delta1-ZnLiPO4 by r²SCAN → electronic permittivity by r2SCAN 2.58
AgHf2N (space group Cmcm) by HSE06 → calculated band gap 0.00 eV